{"formula": "BAs, doped with 10^19.51 cm⁻³ Be, grown at 900 °C with anion share 1", "xc": "VASP (PBEsol with hybrid band edges)", "log10 of the hole concentration in cm⁻³": 19.51, "log10 of the compensating charge concentration in cm⁻³": 12.54, "supersaturation Δμ [eV]": 0.139}